DFT results

Within PBEsol on HSE06 geometries, P incorporated on the Ga sublattice in zinc-blende gallium(III) arsenide (space group F-43m, #216) (spin-1/2 defect with charge +1 in a roughly C_3v configuration) is found to have a net spin on all the As atoms of 0.67 electrons, a net spin on all the Ga atoms of 0.22 electrons and a net spin on all the P atoms of 0.11 electrons.

As on Si's site next to a vacancy of Si in diamond cubic Si (space group Fd-3m) (charge 0, spin 1/2, about Cs symmetry) was studied in DD-PBE0 on HSE06 geometries, where its net spin on all the As atoms equals 0.01 electrons and its net spin on all the Si atoms equals 0.99 electrons.

The Mg–As complex (Mg_{Si}–As_{Si}) in alpha-quartz silicon dioxide (defect charge 0, electron spin 1/2, point symmetry ~C1) was studied in DD-PBE0 on HSE06 geometries (remark: HSE06, which gave the structure, may spread the hole too far), where its net spin on all the As atoms equals 0.00 electrons, its net spin on all the Mg atoms equals -0.01 electrons, its net spin on all the O atoms equals 1.01 electrons and its net spin on all the Si atoms equals 0.00 electrons.

Within PBEsol on HSE06 geometries, the O–As complex (O_{C}–As_{Si}) in 4H-silicon carbide (space group P6_3mc, #186) (4H crystal, complex on hexagonal (h) carbon and cubic (k) silicon sites, Q = +2, electron spin 1/2, roughly Cs geometry) is found to have a net spin on all the As atoms of 0.39 electrons, a net spin on all the C atoms of 0.35 electrons, a net spin on all the O atoms of 0.11 electrons and a net spin on all the Si atoms of 0.16 electrons.

As on Hf's site in monoclinic HfO2 (space group P21/c) (charge -2, spin 1/2, about C1 symmetry) was studied in r2SCAN on HSE06 geometries (remark: this charge is never the stable one), where its net spin on all the As atoms equals 0.60 electrons, its net spin on all the Hf atoms equals 0.07 electrons and its net spin on all the O atoms equals 0.33 electrons.

Within PBEsol on HSE06 geometries, As on C's site next to a vacancy of C in C (space group Fd-3m) (charge 0, spin 1/2, about C2h symmetry) is found to have a net spin on all the As atoms of 0.01 electrons and a net spin on all the C atoms of 0.99 electrons.

As incorporated on the N sublattice in beta-silicon nitride (space group P6_3/m, #176) (q = +1, S = 1/2, 3-fold coordinated N site with a mean Si–N distance of 1.73 Å, approximate C_3h symmetry) was studied in DD-PBE0 on HSE06 geometries (remark: this charge is never the stable one), where its net spin on all the As atoms equals 0.61 electrons, its net spin on all the N atoms equals 0.34 electrons and its net spin on all the Si atoms equals 0.05 electrons.

Within DD-PBE0 on HSE06 geometries, As incorporated on the Zr sublattice in m-zirconium dioxide (defect charge 0, electron spin 1/2, point symmetry ~C1) (remark: this charge is never the stable one) is found to have a net spin on all the As atoms of 0.35 electrons, a net spin on all the O atoms of 0.63 electrons and a net spin on all the Zr atoms of 0.02 electrons.